TiGe2O6 (P42/mnm) / r2SCAN / calculated band gap 1.94 eV
BaTeO4 (P21/c), non-spin-polarized / r2SCAN / formation energy -1.98 eV/atom
Sc2(CN2)3 (R-3c) / r2SCAN / volume 13.5 Å³/atom
Ni2In-type Co2Ge / r2SCAN / density 9.17 g/cm³ / energy above competing phases 143 meV/atom / cohesive energy 4.35 eV/atom / states at Fermi level 0.61 per eV per atom; vs measured: density 8.91 g/cm³ (hexagonal, theoretical)
Sr2LuPaO6 (11-1) surface (P21/c) / r2SCAN / surface energy 1.10 J/m2
La3IrSi2 (Pnma) / r2SCAN / density 7.04 g/cm³ / energy above competing phases 21 meV/atom / cohesive energy 5.57 eV/atom / states at Fermi level 0.32 per eV per atom
CaMg3GeN4 (Cm) / r2SCAN / density 3.49 g/cm³ / energy above competing phases 47 meV/atom / cohesive energy 4.22 eV/atom
Lu2SiI2 (R-3m) / HSE06 / calculated least direct gap 1.04 eV